(100) surface of TiN, initially bare, with 5.6 hydrogen atoms added per square nanometer, recoil ejection of TiH from the surface, kick away from the surface along its normal, on TiH as a whole, 4 Ti-N and 1 Ti-H anchoring bonds, Ti 2.19 Å below the topmost atom, 0.71 nm² cell, 0 K
functional: r2SCAN molecular dynamics
remark: not checked against measurements; it passes close to another atom
threshold recoil energy: 8.41 eV
ratio of the threshold recoil energy T_th to the fixed-atom removal energy E_rem: 1.08